Q: What does RPBE//rev-vdW-DF2 give for CHCCHC adsorbed on Ir(111) (remark: the same calculation in rev-vdW-DF2 missed its lab check)?
A: The energy of formation from CH$_{4}$(g) and H$_{2}$(g) is 5.68 eV.

Q: What does transition-state theory on ωB97M-V//r²SCAN+rVV10 give for the reaction Mg(C5H5)2(g) + H* → MgC5H5* + C5H6(g) (exchange with a surface group; the molecule's C atom bonds to the surface group's H atom, and the rest of the molecule stays on the surface) at a surface N atom on AlN(000$\bar{1}$) with adsorbed H (H on three top atoms in four, 1.00 nm² cell) (remark: not checked against measurements; crowded by its periodic images)?
A: The log10 of the rate constant in s⁻¹ from an intermediate at 1100 °C is 6.7, the log10 of the rate constant in s⁻¹ from an intermediate at 1350 °C is 7.6 and the log10 of the rate constant in s⁻¹ from an intermediate at 1600 °C is 8.3.

Q: What does r²SCAN give for Ta diffusion in bulk hcp Ru (remark: this method missed its lab check)?
A: The E$_{m}$ of the substitutional Ta–Ru vacancy pair is 2.37 eV.

Q: What does rev-vdW-DF2//r²SCAN+rVV10 give for the etch step (*Ge)2(*GeCl)GeCl + HCl(g) → (*Ge)2GeCl2 + *GeHCl (HCl breaking the Ge-Ge dimer bond) on Ge(100)-(2×1) surface with every surface dimer terminated by one Cl per atom (1.28 nm² cell) (remark: r2SCAN+rVV10 missed its lab check on barriers)?
A: The activation energy from the adsorbed state is 1.37 eV, the ΔE$_{TS}$ (relative to the separated reactants) is 1.23 eV, the barrier height for the reverse reaction is 1.01 eV and the overall activation barrier (maximum energy increase from any state to a subsequent one) is 1.37 eV.

Task: estimate the binary-encounter-Bethe (BEB) theory on Hartree-Fock orbitals with an ωB97M-V threshold result for gaseous Hf(OMe)4 (name: tetramethoxohafnium) (remark: not checked against measurements; Hartree-Fock's electronic state may differ from DFT's).
Answer: maximum total electron ionization cross section σ$_{max}$ 21.5 Å² and electron kinetic energy at the ionisation cross-section peak (E$_{peak}$) 84 eV

Q: What does r²SCAN+rVV10 with PBEsol's Born charges and ε∞ give for a rutile TiO$_{2}$ supercell (12 formula units) containing 1 oxygen vacancy and 2 B substituting for Ti (lowest arrangement found, stress-free, space group P1, the ideal rutile cell's axes a ≤ b, single domain at 0 K and fixed strain) (remark: this method missed its lab check; the rutile cell is partly reconstructed; the rutile cell can't hold a distortion that may lower it; the cell is polar, so this may be a frozen ferroelectric's response; undoped rutile TiO2 comes out much too soft)?
A: The ⟨ε$_{s}$⟩ is 70.5, the static κ along the a axis is 61.5, the total (electronic + ionic) dielectric constant along b is 74.2 and the c-axis static κ is 75.7.

Q: What does PBEsol + Boltzmann transport with a constant relaxation time give for L12 YTl$_{3}$ (r2SCAN structure) (remark: the same calculation in r2SCAN missed its lab check on Hall coefficients for a constant mean free path; the mean Hall coefficient's sign depends on the scattering that is assumed)?
A: The ordinary low-field Hall coefficient R$_{H}$ at 295 K (negative for electrons) is -2.88 ×10⁻¹⁰ m³/C.

Task: estimate the B2GP-PLYP-D3(BJ)//ωB97X-D3(BJ) result for the gas-phase DEA reaction SF$_{5}$ + e⁻ → SF$_{4}$ + F⁻ (remark: not checked against measurements).
Answer: thermochemical threshold at 0 K -1.74 eV

Q: What does PBEsol ΔSCF on r²SCAN geometries give for a $\mathrm{F_{S}}$ center in 2H-molybdenum(IV) sulfide (2H polytype, at the measured lattice, charge +1, atom: Mo with 1 F at 2.21 Å and 5 S at 2.38 to 2.39 Å, 2.2 Å from the defect) (remark: such values missed their lab check, which had only other elements; less sure, as charge may have moved towards the hole)?
A: The ΔBE(Mo 3d) vs. defect-free bulk is 0.67 eV.

Task: estimate the r²SCAN result for the Al adatom on Al/Cu-terminated D513 Cu2Al3(10-10) (ideal cut, lowest-energy termination) (remark: this method missed its lab check on pure metals' adatoms; this ideal face wouldn't be stable in equilibrium).
Answer: migration barrier along [010] 1.18 eV and energy barrier to migration at right angles to [010] 0.69 eV

Q: What does r²SCAN-D4//ωB97X-D3(BJ) give for the gas-phase dissociative electron attachment e⁻ + GeH2(SiH3) → GeH(SiH3)⁻ + H (remark: not checked against measurements)?
A: The thermochemical threshold at 0 K is 0.92 eV.

Q: What does B2GP-PLYP-D3(BJ)//ωB97X-D3(BJ) give for the gas-phase dissociative electron attachment e⁻ + EtC≡CEt → CH3CHCCCH2CH3⁻ + H (parent molecule: 3-hexyne) (remark: not checked against measurements)?
A: The thermochemical threshold at 0 K is 3.10 eV.

Q: What does a collision-limit estimate on ωB97M-V//PBE0-D3(BJ) give for the gas-phase reaction Ga(NMe2)2(OH) → Ga(NMe2)2 + OH (remark: not checked against measurements)?
A: The upper-bound log10 k(p→∞) at 200 °C, with k in s⁻¹ is -30.2, the upper-bound log10 k(p→∞) at 300 °C, with k in s⁻¹ is -21.8 and the upper-bound log10 k(p→∞) at 400 °C, with k in s⁻¹ is -15.9.

Q: What does r²SCAN on r²SCAN+rVV10 geometries give for a C atom (in CO; bonded to O, and to Co of the surface) of reacted Co(CO)3(NO) (split into C2CoNO3 (on Co and Si) and CO (on Co)) on pristine CoSi$_{2}$(111) terminated by a complete Si–Co–Si triple layer (coverage 0.91 per nm²) (remark: other products may be lower)?
A: The ground-state Bader charge of C is 0.84 e, the QTAIM charge of C in the presence of the core hole, including the hole's charge is 0.14 e and the Bader electrons gained by the adsorbate upon core-hole creation (overestimates the charge transfer) is 1.10.

Q: What does r²SCAN give for wurtzite-type AlN with zinc substituted on 6.25% and molybdenum on 2.08% of the cation sites (stress-free, one quasi-random Al44Zn3MoN48 cell, single domain) (remark: the same calculation in r2SCAN+rVV10 missed its lab check)?
A: The d$_{33}$ is 5.6 pm/V, the d$_{31}$ is -2.2 pm/V, the d$_{15}$ is -2.5 pm/V and the effective piezoelectric coefficient d33,f of a clamped film along c is 4.23 pm/V.

Task: estimate the r²SCAN+rVV10//rev-vdW-DF2 result for the reaction N2* → 2 N* on Si-terminated hexagonal MoSi2(10-11) (remark: not checked against measurements; the surface itself rearranges).
Answer: reaction energy relative to isolated adsorbed species, without coadsorbate interactions -0.80 eV